C₂H₃AgClN (space group P2₁/m, #11), at 6 GPa / rVV10 / calculated band gap E_g 2.75 eV
Y₂H₂SeS₃ (space group Pm, #6), uniaxially strained by -0.75% along [010] / HSE06+D3(BJ) / calculated band gap E_g 2.72 eV